Calculated properties

Within r²SCAN, AuSbO3 in C2/m is found to have a maximum ρλ over the transport axes of 871 ×10⁻¹⁶ Ω m².

Within r²SCAN, IrHfBa2O6 in R-3m is found to have a maximum ρλ over the transport axes of 108 ×10⁻¹⁶ Ω m² and a degree of transport spin polarisation of -100 %.

Within r²SCAN+rVV10, Ni2Te3 in R-3m is found to have a maximum ρλ over the transport axes of 29.6 ×10⁻¹⁶ Ω m².

Al4Ag in Immm was studied in r²SCAN, where its maximum ρλ over the transport axes equals 8.50 ×10⁻¹⁶ Ω m².